First-principles data

Crystal, Space group, System, Method, Remark, Result, experiment
Pb3Ge4, R-3m, on the lattice of Sn3Ge4, LDA, -, density of states N(E) averaged over approximately E_F ± 0.4 eV 0.131 states/eV per atom, -
BaNi4Si4Sr3, "I4mm, tetragonal", -, vdW-DF-cx, -, density of states N(E) averaged over approximately E_F ± 0.4 eV 0.685 states/eV per atom, -
aluminum(III) oxide (Al2O3), "R3m, rhombohedral", "+2.4% biaxial strain in the (10-10) plane, other dimensions held", GGA-PBEsol, -, calculated minimum vertical band gap 3.673 eV, "unstrained Al2O3 (α, R-3c): band gap = 8.7 eV (single crystal)"
TiNbVW, F-43m, -, r²SCAN, -, "density of states N(E) averaged over approximately E_F ± 0.2 eV 1.608 states/eV per atom; avg. Fermi velocity v_F 3.859 10⁵ m/s; unscreened plasma energy averaged over polarisation directions 6.909 eV; product of resistivity and electron mean free path, averaged over directions 4.568 10⁻¹⁶ Ω m²", -
barium tritelluride (BaTe3), "C2/m, monoclinic", -, PET-OMat-S (machine-learned potential), without LO-TO splitting, ω_max(Γ) 117 cm-1, -
AlF6KSn, "P1, triclinic", -, GGA-PBEsol, doubtful, cell parameter a 5.011 Å, -
Cs2LaAgBr6, Fm-3m, -, TASK, -, calculated minimum vertical band gap 4.232 eV, -
Cd2SeTe, Pmmn, -, PET-OMAD-S (machine-learned potential), -, cell volume per atom 25 Å3/atom, -